[r2SCAN] rhombohedral Nd2Ir7 (R-3m): states at Fermi level with spin-orbit coupling = 0.93 per eV per atom
[r2SCAN] orthorhombic Ca3Ag2Au9 (Immm): states at Fermi level with spin-orbit coupling = 0.26 per eV per atom
[r2SCAN] Yb5Ir3 (P4/ncc): states at Fermi level with spin-orbit coupling = 3.56 per eV per atom
[r2SCAN] Ti3Co2Sn3 (P-62m): states at Fermi level with spin-orbit coupling = 0.65 per eV per atom